First-principles data

Q: What does DFT (PBEsol) give for FeCoPt (P3m1)?
A: The Drude plasma energy (along c) is 5.090 eV, the resistivity times mean free path, ρλ (mean over directions) is 6.664 10⁻¹⁶ Ω m², the resistivity times mean free path, ρλ (in the basal plane) is 5.551 10⁻¹⁶ Ω m² and the resistivity times mean free path, ρλ (along c) is 11.12 10⁻¹⁶ Ω m².

Q: What does DFT (PBE) give for CoPd (P-6m2) (in the unit cell of CoCu)?
A: The Drude plasma energy (along c) is 6.537 eV, the resistivity times mean free path, ρλ (mean over directions) is 5.981 10⁻¹⁶ Ω m², the resistivity times mean free path, ρλ (in the basal plane) is 5.670 10⁻¹⁶ Ω m² and the resistivity times mean free path, ρλ (along c) is 6.716 10⁻¹⁶ Ω m².

Q: What does DFT (PBE) give for TiMo (P4/mmm)?
A: The Drude plasma energy (along c) is 6.642 eV, the resistivity times mean free path, ρλ (mean over directions) is 5.668 10⁻¹⁶ Ω m², the resistivity times mean free path, ρλ (in the basal plane) is 5.586 10⁻¹⁶ Ω m² and the resistivity times mean free path, ρλ (along c) is 5.839 10⁻¹⁶ Ω m².

Q: What does DFT (PBEsol) give for IrCo (R-3m)?
A: The Drude plasma energy (along c) is 7.502 eV, the resistivity times mean free path, ρλ (mean over directions) is 4.174 10⁻¹⁶ Ω m², the resistivity times mean free path, ρλ (in the basal plane) is 4.090 10⁻¹⁶ Ω m² and the resistivity times mean free path, ρλ (along c) is 4.353 10⁻¹⁶ Ω m².